First-principles data

Crystal, Space group, Case, Theory, Density of states within about 0.4 eV of the Fermi energy [states/eV per atom], Total energy per atom referenced to zero strain [meV per atom], Uniaxial stress (tension positive) [GPa]
NbS2, "P63/mmc, no. 194", -2% [11-20] uniaxial strain, HSE06+D3(BJ), 0.453, 4.335, -4.111